amorphous indium-zinc oxide (1:5 In:Zn), O atom (bonded to 4 Zn; 3.03 Å from the defect) at interstitial H (charge -1; as H on metal; nearest metals Zn at 1.6 Å, Zn at 1.9 Å, Zn at 2.4 Å, Zn at 2.4 Å and Zn at 2.9 Å); LAK on r²SCAN geometries (remark: such values missed their lab check; a learned potential made the glass; usually not the lowest form at this charge); C_Q (e²qQ/h) of ¹⁷O: -2.89 MHz
amorphous InGaZnO4 (cooled at 3 K/ps), O atom (bonded to 2 Ga and 1 Zn; 2.70 Å from the defect) at interstitial H (charge +1; as a hydroxyl; nearest metals Zn at 2.4 Å, Zn at 2.5 Å, In at 2.7 Å, Ga at 2.7 Å and Zn at 2.8 Å); HSE06 on r²SCAN geometries (remark: such values missed their lab check; a learned potential made the glass; includes a lasting rearrangement of the glass); C_Q (e²qQ/h) of ¹⁷O: 5.58 MHz
In<sub>2</sub>O<sub>3</sub> (amorphous), O atom (bonded to 3 In at 2.04 to 2.10 Å) (the 2nd highest in coupling of 3 such), undefected host, quenched structure no. 1; r²SCAN with semicore states (remark: such values missed their lab check; a learned potential made the glass); C_Q (e²qQ/h) of ¹⁷O: 3.77 MHz
a-InGaZnO (In:Ga:Zn = 3:2:1), O atom (bonded to 2 In, 1 Ga and 1 Zn at 2.01 to 2.15 Å), undefected host, quenched structure no. 1; r²SCAN with semicore states (remark: such values missed their lab check; a learned potential made the glass); C_Q (e²qQ/h) of ¹⁷O: 1.84 MHz
amorphous In-Ga-Zn oxide (In:Ga:Zn = 10:1:1), O atom (bonded to 3 In at 2.04 to 2.09 Å), defect-free, quenched sample 4; r²SCAN (remark: such values missed their lab check; a learned potential made the glass; the sign means little, as η is near 1); C_Q (e²qQ/h) of ¹⁷O: 2.06 MHz; η<sub>Q</sub>: 0.95
Ga<sub>2</sub>O<sub>3</sub> (amorphous), O atom (bonded to 3 Ga; 2.48 Å from the defect) at an O vacancy (charge +2; the missing O was bonded to 3 Ga; nearest metals Ga at 2.3 Å, Ga at 2.4 Å, Ga at 2.7 Å, Ga at 3.0 Å and Ga at 3.3 Å); LAK on r²SCAN geometries (remark: such values missed their lab check; a learned potential made the glass); C_Q (e²qQ/h) of ¹⁷O: 4.92 MHz
amorphous In-Ga oxide (In:Ga = 3:1), O atom (bonded to 4 In; 2.88 Å from the defect) at an O vacancy holding two H (charge +2; as one H on metal and a hydroxyl; the missing O was bonded to 1 In and 2 Ga; nearest metals In at 1.8 Å, Ga at 1.8 Å, Ga at 2.7 Å, Ga at 2.9 Å and Ga at 3.5 Å); LAK on r²SCAN geometries (remark: such values missed their lab check; a learned potential made the glass); C_Q (e²qQ/h) of ¹⁷O: 2.28 MHz
a-InGaZnO (In:Ga:Zn = 1:3:6), O atom (bonded to 2 Ga and 1 Zn; 3.01 Å from the defect) at an O vacancy holding two H (charge +2; as one H on metal and a hydroxyl; the missing O was bonded to 1 Ga and 3 Zn; nearest metals Ga at 1.8 Å, Zn at 2.1 Å, Zn at 2.3 Å, Zn at 2.8 Å and Zn at 3.3 Å); HSE06 on r²SCAN geometries (remark: such values missed their lab check; a learned potential made the glass; the structure isn't a minimum in HSE06); C_Q (e²qQ/h) of ¹⁷O: 5.75 MHz
a-InGaZnO (In:Ga:Zn = 3:1:2), O atom (bonded to 2 In and 2 Zn at 1.91 to 2.37 Å), undefected host, quenched structure no. 2; LAK on r²SCAN geometries (remark: such values missed their lab check; a learned potential made the glass); C_Q (e²qQ/h) of ¹⁷O: -2.29 MHz
amorphous Ga-Zn oxide (Ga:Zn = 1:1), O atom (bonded to 3 Ga; 3.05 Å from the defect) at an O vacancy holding one H (charge -1; as H on metal; the missing O was bonded to 2 Ga and 1 Zn; nearest metals Ga at 1.9 Å, Zn at 1.9 Å, Ga at 2.4 Å, Zn at 3.2 Å and Ga at 3.3 Å); r²SCAN (remark: such values missed their lab check; a learned potential made the glass; metals trap two of the electrons, and in HSE06 such forms are almost never as stable as charge +1); C_Q (e²qQ/h) of ¹⁷O: 6.18 MHz; η<sub>Q</sub>: 0.30
a-InGaZnO (In:Ga:Zn = 2:1:1), O atom (bonded to 1 In, 1 Ga and 1 Zn at 1.90 to 2.07 Å), undefected host, quenched structure no. 4; r²SCAN with semicore states (remark: such values missed their lab check; a learned potential made the glass); C_Q (e²qQ/h) of ¹⁷O: 5.97 MHz
amorphous Ga-Zn oxide (Ga:Zn = 5:1), O atom (bonded to 3 Ga; 2.12 Å from the defect) at an O vacancy (charge +2; the missing O was bonded to 2 Ga and 1 Zn; nearest metals Ga at 2.0 Å, Zn at 2.4 Å, Ga at 2.9 Å, Ga at 3.0 Å and Ga at 3.1 Å); LAK on r²SCAN geometries (remark: such values missed their lab check; a learned potential made the glass; includes a lasting rearrangement of the glass); C_Q (e²qQ/h) of ¹⁷O: 4.41 MHz
amorphous indium-zinc oxide (5:1 In:Zn), O atom (bonded to 4 In; 2.52 Å from the defect) at an O vacancy holding two H (charge 0; as two H on metals; the missing O was bonded to 3 In; nearest metals In at 2.0 Å, In at 2.1 Å, In at 2.3 Å, In at 2.8 Å and In at 3.3 Å); HSE06 on r²SCAN geometries (remark: such values missed their lab check; a learned potential made the glass); C_Q (e²qQ/h) of ¹⁷O: 1.99 MHz
a-InGaZnO (In:Ga:Zn = 5:1:6), O atom (bonded to 3 In and 1 Zn; 2.63 Å from the defect) at interstitial H (charge -1; as H on metal; nearest metals In at 1.8 Å, Zn at 2.2 Å, Zn at 2.5 Å, Zn at 3.2 Å and In at 3.3 Å); r²SCAN (remark: such values missed their lab check; a learned potential made the glass; usually not the lowest form at this charge); C_Q (e²qQ/h) of ¹⁷O: -2.45 MHz; η<sub>Q</sub>: 0.77
a-InGaZnO (In:Ga:Zn = 1:1:2), O atom (bonded to 1 In, 1 Ga and 2 Zn; 3.07 Å from the defect) at an O vacancy (charge 0; the missing O was bonded to 1 In and 2 Ga; nearest metals Ga at 1.5 Å, Ga at 1.6 Å, In at 2.3 Å, Zn at 3.1 Å and Ga at 3.4 Å); HSE06 on r²SCAN geometries (remark: such values missed their lab check; a learned potential made the glass); C_Q (e²qQ/h) of ¹⁷O: -2.21 MHz
amorphous In-Ga-Zn oxide (In:Ga:Zn = 2:2:1), O atom (bonded to 2 In and 1 Zn; 2.39 Å from the defect) at interstitial H (charge +1; as a hydroxyl; nearest metals Ga at 2.4 Å, In at 2.6 Å, In at 2.7 Å, In at 3.0 Å and Ga at 3.3 Å); r²SCAN (remark: such values missed their lab check; a learned potential made the glass; includes a lasting rearrangement of the glass); C_Q (e²qQ/h) of ¹⁷O: 6.04 MHz; η<sub>Q</sub>: 0.50
amorphous In-Zn oxide (In:Zn = 1:3), O atom (bonded to 1 In and 3 Zn; 2.46 Å from the defect) at an O vacancy holding two H (charge +2; as one H on metal and a hydroxyl; the missing O was bonded to 3 In and 1 Zn; nearest metals Zn at 2.1 Å, In at 2.1 Å, In at 2.2 Å, In at 2.7 Å and Zn at 2.8 Å); HSE06 on r²SCAN geometries (remark: such values missed their lab check; a learned potential made the glass); C_Q (e²qQ/h) of ¹⁷O: 1.44 MHz
a-InGaZnO (In:Ga:Zn = 4:1:1), O atom (bonded to 3 In and 1 Ga at 2.07 to 2.20 Å), undefected host, quenched structure no. 2; HSE06 on r²SCAN geometries (remark: such values missed their lab check; a learned potential made the glass); C_Q (e²qQ/h) of ¹⁷O: 2.16 MHz
amorphous In-Ga-Zn oxide (In:Ga:Zn = 2:1:3), O atom (bonded to 1 In, 1 Ga and 2 Zn; 2.77 Å from the defect) at an O vacancy holding one H (charge +1; as H on metal; the missing O was bonded to 1 In, 2 Ga and 1 Zn; nearest metals Ga at 1.8 Å, Zn at 2.0 Å, Ga at 2.3 Å, In at 2.6 Å and In at 3.3 Å); LAK on r²SCAN geometries (remark: such values missed their lab check; a learned potential made the glass); C_Q (e²qQ/h) of ¹⁷O: 1.84 MHz
a-InGaZnO (In:Ga:Zn = 1:2:1), O atom (bonded to 2 Ga and 1 Zn; 2.87 Å from the defect) at interstitial H (charge -1; as a hydroxyl; nearest metals Zn at 2.5 Å, Zn at 2.5 Å, Zn at 2.5 Å, Ga at 3.2 Å and Ga at 3.2 Å); HSE06 on r²SCAN geometries (remark: such values missed their lab check; a learned potential made the glass; metals trap two of the electrons, and in HSE06 such forms are almost never as stable as charge +1; includes a lasting rearrangement of the glass); C_Q (e²qQ/h) of ¹⁷O: 5.18 MHz
amorphous In-Ga oxide (In:Ga = 1:1), O atom (bonded to 1 In and 2 Ga; 3.79 Å from the defect) at interstitial H (charge -1; as a hydroxyl; nearest metals Ga at 2.5 Å, In at 2.7 Å, Ga at 2.8 Å, In at 3.1 Å and Ga at 3.3 Å); LAK on r²SCAN geometries (remark: such values missed their lab check; a learned potential made the glass; it may ionize in a larger cell; metals trap two of the electrons, and in HSE06 such forms are almost never as stable as charge +1; includes a lasting rearrangement of the glass); C_Q (e²qQ/h) of ¹⁷O: 3.94 MHz
amorphous In-Ga-Zn oxide (In:Ga:Zn = 3:1:1), O atom (bonded to 3 In; 1.73 Å from the defect) at interstitial H (charge +1; as a hydroxyl; nearest metals Zn at 2.4 Å, In at 2.6 Å, Ga at 2.7 Å, In at 3.1 Å and In at 3.1 Å); r²SCAN (remark: such values missed their lab check; a learned potential made the glass; the sign means little, as η is near 1); C_Q (e²qQ/h) of ¹⁷O: -2.73 MHz; η<sub>Q</sub>: 1
amorphous In-Ga-Zn oxide (In:Ga:Zn = 2:3:1), O atom (bonded to 2 In and 1 Ga; 3.48 Å from the defect) at an O vacancy holding one H (charge -1; as H on metal; the missing O was bonded to 1 In and 2 Ga; nearest metals Ga at 1.6 Å, Ga at 2.2 Å, In at 2.5 Å, Ga at 2.7 Å and Ga at 3.5 Å); r²SCAN (remark: such values missed their lab check; a learned potential made the glass; it may ionize in a larger cell; metals trap two of the electrons, and in HSE06 such forms are almost never as stable as charge +1); C_Q (e²qQ/h) of ¹⁷O: 5.66 MHz; η<sub>Q</sub>: 0.39
a-InGaZnO (In:Ga:Zn = 5:1:3), O atom (bonded to 2 In and 2 Zn; 3.48 Å from the defect) at interstitial H (charge -1; as a hydroxyl; nearest metals In at 2.4 Å, In at 2.6 Å, In at 2.6 Å, Ga at 2.7 Å and In at 3.0 Å); HSE06 on r²SCAN geometries (remark: such values missed their lab check; a learned potential made the glass; the structure isn't a minimum in HSE06; it may ionize in a larger cell; metals trap two of the electrons, and in HSE06 such forms are almost never as stable as charge +1); C_Q (e²qQ/h) of ¹⁷O: 3.57 MHz